First-principles data

Calculations on PbZrHf2(010) in Cmcm with r2SCAN yield a surface energy of 1.10 J/m^2. Calculations on LaMg5Ir2 in Immm with r2SCAN yield a theoretical density of 6.31 g/cm3, a signed distance to the hull of all other phases (positive above) of 13 meV atom⁻¹, an atomization energy per atom of 3.76 eV atom⁻¹ and a total DOS at the Fermi energy of 0.39 per eV per atom. Calculations on orthorhombic InS (temperature: 300, carriers: holes, doping: 19) with r2SCAN yield a thermoelectric power factor (PF) anisotropy ratio, best/worst axis, with hole doping optimized for the best axis (AMSET, T = 300 K) of 2.3, a figure of merit zT at 300 K and optimal hole doping, using an assumed value of κl of 0.28, a deformation potential constant for holes of 2.4 eV and a high-frequency dielectric constant used as input to AMSET of 8.5. With r2SCAN+rVV10, we obtain for MgAu2 in Pnma an ωp,a of 6.82 eV, a ħω_p,b of 7.30 eV, a plasma frequency for light polarized along c of 6.99 eV and a plasma frequency maximized over polarization directions of 7.30 eV. Calculations on W2LaKO8 in C2/m with r2SCAN with independent particles and HSE06's gap, at 589 nm yield a double refraction at 589 nm (if that is longer than the direct-gap wavelength) of 0.031 and a real part of the refractive index at 589 nm (provided the direct gap exceeds the photon energy) of 2.05. Calculations on Zr3Co8Ga in R3m with r2SCAN yield an elastic shear modulus of 45 GPa and a Young's modulus of 123 GPa. Calculations on ScFeC2 in P4/nmm with r2SCAN yield a highest magnetic moment on any atom of 2.14 μ_B, a magnetization of 0.00 T, an abs((N_↑ − N_↓)/(N_↑ + N_↓)) at EF of 0.00 % and an energy gain of the FM state over the most stable alternative spin configuration of -73 meV per magnetic atom. Experimentally, CoMnSb (F-43m) has a saturation moment per atom of 1.4 μB (C1b). Calculations on half-Heusler CoMnSb with r2SCAN yield a highest magnetic moment on any atom of 3.68 μ_B, a magnetization of 0.73 T, an abs((N_↑ − N_↓)/(N_↑ + N_↓)) at EF of 68 % and an energy gain of the FM state over the most stable alternative spin configuration of 9 meV per magnetic atom. With r2SCAN, we obtain for Al2PrSi2 in P-3m1 (remark: 4f moments left out) a magnetic moment of 0.00 Bohr magnetons per atom. Calculations on Cu3Au-type Ni3Mn with r2SCAN yield a ΔEf of -0.20 eV atom⁻¹. With r2SCAN, we obtain for BeCu4Nd in P-6m2 (remark: 4f moments left out) a magnetic moment of 0.00 Bohr magnetons per atom. Calculations on anti-K2NiF4-type Bi2Ca4O with HSE06 yield a computed Eg of 1.45 eV.